Computed values

* Zr2HfSnTe8, nanosheet, +0.8% biaxial strain in its plane: DFT (LDA) vacuum work function 5.48 eV
* MgInTe2I (space group P2/m): PET-MAD-S 1.6 (machine-learned potential) (remark: without LO-TO splitting) ω_max(Γ) 269 cm⁻¹
* Sr2SnZrO6 (space group P4/mmm), at 6 GPa: DFT-PBEsol computed smallest direct gap 4.196 eV
* Sn2GeSiO8 (space group Cmmm), -0.5% biaxial strain in the (010) plane: DFT-PBEsol static dielectric constant ε0 13.2